Computed values

| Compound | Space group | System | Theory | Result |
|---|---|---|---|---|
| marcasite-type NiSb₂ | - | (101) face, without spin polarization | r²SCAN | surface energy per unit area 0.6 J m-2 |
| PtGe2Te2I2Br2 | P-3m1 | - | rev-vdW-DF2 | mass per unit volume 6.11 g/cm³; formation energy with respect to competing phases 26 meV/atom |